VNbAs2P2 (Cm) by r2SCAN meta-GGA => ΔHf -0.57 eV/atom
CaIr2SiPb (I4mm) by LAK => ΔHf -0.52 eV/atom